Compound	Symmetry	Case	Theory	Remark	Result
Si0.5Ge0.5(100), with OH on each dimer's Si and H on its Ge, on alternate sides of the row	-	band of the Si-O stretch of OH bonded to Si (mixed with the bend of OH bonded to Si; motion of the slab's own bonds; the lower in wavenumber of 2 such; 3 modes per cell) at the reacting site before the step O-H* + HfCl4 → O-HfCl3* + HCl, 1.2 nm² cell	r2SCAN+rVV10	one random arrangement of the alloy	harmonic wavenumber of the band's lowest mode 792 cm-1; harmonic wavenumber of the band's highest mode 813 cm-1; harmonic wavenumber (as seen by a field normal to the surface) 813 cm-1; harmonic wavenumber (as seen by a field parallel to the surface) 803 cm-1
(10-10)-oriented β-Si3N4 with surface concentrations of 4.5 × 10¹⁴ NH2/cm² and 4.5 × 10¹⁴ NH/cm²	-	C atom (bonded to 3 H and Al; C-Al 1.98 Å) of intact adsorbed AlMe3, areal coverage of 0.76 per square nanometer	PBEsol ΔSCF on r2SCAN+rVV10 geometries	not checked against measurements	core-level C 1s binding-energy shift (relative to C bonded to 3 H and Al in gaseous AlMe3) -2.16 eV
amorphous Ga-Zn-O with Ga:Zn = 2:1	-	O atom (bonded to 2 Ga and 1 Zn; 3.26 Å from the defect) at an O vacancy holding one H (charge -1; as H on metal; the missing O was bonded to 2 Ga and 1 Zn; nearest metals Ga at 1.8 Å, Ga at 1.9 Å, Ga at 3.1 Å, Ga at 3.1 Å and Zn at 3.3 Å)	LAK on r2SCAN geometries	such values missed their lab check; a learned potential made the glass; metals trap two of the electrons	quadrupole coupling C_Q of ¹⁷O 5.01 MHz
Si(100)-(2×1):H with one H per dimer atom	-	etch step (*Si)2(*SiH)SiH + CF3(g) → (*Si)2(*SiH)Si• + CHF3(g) (CF3• taking H), lateral cell size: 1.18 nm²	r2SCAN+rVV10	so low a frequency is only rough	lower bound on the transition state's imaginary frequency 178 cm-1
Bi3SbTe6	R-3m	tantalum interstitial defect, ordered alloy	DD-RSH-CAM	-	distance from the Ta atom to its nearest neighbour, Te (charge +5) 2.68 Å; distance from the Ta atom to its nearest neighbour, Te (charge +3) 2.69 Å; distance from the Ta atom to its nearest neighbour, Te (charge +2) 2.76 Å; distance from the Ta atom to its nearest neighbour, Sb (charge +1) 2.74 Å
the reaction Al(N(CH3)2)2(acac)* → Al(N(CH3)2)(acac)* + N(CH3)2* on Al-terminated NiAl(100)	-	acac: acetylacetonate	harmonic transition-state theory on RPBE//rev-vdW-DF2	-	log10 of the forward rate constant in s⁻¹ (200 °C) 8.1; log10 of the forward rate constant in s⁻¹ (300 °C) 9.0; log10 of the forward rate constant in s⁻¹ (400 °C) 9.6; log10 of the backward rate constant in s⁻¹ (300 °C, per site at unit coverages) 4.2; log10 of the reaction probability per collision from the gas (300 °C) 0.0
ferroelectric LN	R3c	zirconium at the niobium position, optimal growth conditions for doping, Zr at -9.04 eV and Nb at -7.72 eV on a chemical-potential scale where the pure elements are 0	r2SCAN with HSE06 band edges	not checked against measurements	formation energy with Fermi level at valence band top (charge +1) 0.92 eV
CH3-terminated amorphous SiO2 (4.1 Si-CH3 nm⁻²)	-	surface O atom (bonded to Si, and to N of the adsorbate; 1.6 Å below the adsorbate-free surface's top heavy atom) beside adsorbed atomic N, areal coverage of 0.69 per square nanometer	r2SCAN on r2SCAN+rVV10 geometries	one small patch, and a learned potential made the glass; at best metastable, as a reacted form is lower; a bond of the surface opens	Bader charge of O (ground state) -0.97 e; Bader charge of O (with the core hole, counting its charge) -0.58 e; local spin moment of O (ground state) 0.14 μB; local spin moment of O (with the core hole) 0.04 μB
oxygen vacancy (V_O) close to the interface between amorphous La2O3 and amorphous HfO2	-	site in the amorphous La2O3 film, 4.9 Å off interface 1, CN = 4 (La)	TASK	one site in one model; not converged with the cell's size; the same calculation in HSE06 missed its lab check	transition level above valence band of amorphous La2O3 (+1/0) 3.68 eV
reaction Ru(CH2CHCHCH2)(PhEt)* → Ru(CH2CHCHCH2)* + PhEt* on Ru(0001) precovered with 7.5 O per nm²	-	1.59 nm² cell, PhEt: ethylbenzene	rev-vdW-DF2	this method missed its lab check on clean surfaces' barriers; the saddle is mainly another motion than the bond's breaking	energy of the transition state relative to the gas-phase reactant -2.37 eV; energy of the transition state less that on the clean surface, both relative to the gas 0.90 eV
the reaction Si3H8* → SiH3SiHSiH3* + H* on Si-terminated C54-TiSi2(111) precovered with 10.3 CH3 per nm²	-	1.36 nm² cell	RPBE//rev-vdW-DF2	the layer has a lower arrangement that the search missed; the surface itself rearranges; the layer rearranges into a lower form than its reference; may include a further rebuilding of the surface; the barrier may be too low, as DFT didn't follow the whole path	energy of the transition state relative to the gas-phase reactant 2.41 eV
amorphous 1:4:1 indium-gallium-zinc oxide	-	Ga atom (bonded to 5 O; 2.83 Å from the defect) at an O vacancy holding one H (charge -1; as H on metal; the missing O was bonded to 1 In, 1 Ga and 1 Zn; nearest metals Zn at 2.2 Å, Ga at 2.2 Å, In at 2.5 Å, Ga at 2.8 Å and Zn at 3.1 Å)	r2SCAN meta-GGA	such values missed their lab check; a learned potential made the glass; it may ionize in a larger cell; metals trap two of the electrons, and in HSE06 such forms are almost never as stable as charge +1	quadrupole coupling C_Q of ⁷¹Ga -13.4 MHz; field-gradient asymmetry η 0.56